Simulation summary

[DFT (r2SCAN)] tetragonal AgCuInGaSe4 [I-4], zinc-for-indium substitution, site fraction 1/4: substitution energy E_sub = 0.39 eV
[DFT (r2SCAN)] tetragonal Ag3Ga2AlSe6 [I-4], tin-for-gallium substitution (site 2 of 3), site fraction 1/4: substitution energy E_sub = 1.51 eV
[MACE-MPA-0 (machine-learned potential)] tetragonal CZTS (Cu2ZnSnS4) [I-42m], bismuth-for-sulfur substitution, site fraction 1/16: substitution energy E_sub = 1.87 eV
[DFT (r2SCAN)] monoclinic TiMnO4 [P2_1/c], sulfur-for-oxygen substitution (next to 1 Mn and 2 Ti), site fraction 1/24: substitution energy E_sub = 4.72 eV
[PET-OMat-S (machine-learned potential)] orthorhombic ScPt2Ga7 [Fmmm], silicon-for-gallium substitution (12-fold site), site fraction 1/21: substitution energy E_sub = 0.48 eV
[DFT-PBEsol] Nb6RuIn [Pm-3], Cu substituting for Ru, 1 in 4: substitution energy E_sub = 1.43 eV
[DFT (r2SCAN)] rhombohedral Sc5Hf3N8 [R-3m], arsenic-for-nitrogen substitution (next to 3 Hf and 3 Sc), site fraction 1/16: substitution energy E_sub = 5.21 eV
[SevenNet-l3i5 (machine-learned potential)] tetragonal ZrNiGe [P4/nmm], arsenic-for-germanium substitution, site fraction 1/8: substitution energy E_sub = -0.27 eV
[DFT (LDA)] monoclinic Zn6S2Se3Te [Cm], bromine-for-selenium substitution (site 2 of 3), site fraction 1/9 (remark: doubtful: it includes the strain energy of another functional's geometry): substitution energy E_sub = 1.29 eV
[hybrid DFT (HSE06)] SrPtZn [P63/mmc], Mg substituting for Zn, 1 in 8 (remark: doubtful: it includes the strain energy of another functional's geometry): substitution energy E_sub = 0.17 eV
[hybrid DFT (HSE06)] Sr3Ir2Ga4 [C2/m], Ba substituting for Sr (15-fold site), 1 in 12: substitution energy E_sub = 0.35 eV
[optB88-vdW] rhombohedral tantalum disulfide (TaS2) [R-3m], magnesium-for-tantalum substitution, site fraction 1/8 (remark: doubtful: it includes the strain energy of another functional's geometry): substitution energy E_sub = 0.20 eV
[PET-OMat-S (machine-learned potential)] tetragonal Sr3AlO4F [I4/mcm], cadmium-for-aluminum substitution, site fraction 1/4: substitution energy E_sub = 6.91 eV
[hybrid DFT (HSE06)] rhombohedral In6NP4As [R3], silicon-for-phosphorus substitution (site 2 of 2), site fraction 1/8 (remark: doubtful: it includes the strain energy of another functional's geometry): substitution energy E_sub = 2.21 eV
[MS-B86bl] Cd5S3Se2 [Cm], As substituting for S (site 1 of 2), 1 in 9 (remark: doubtful: it includes the strain energy of another functional's geometry): substitution energy E_sub = 2.11 eV
[hybrid DFT (HSE06)] tetragonal PdNiGe [P4/nmm], magnesium-for-nickel substitution, site fraction 1/8: substitution energy E_sub = 1.75 eV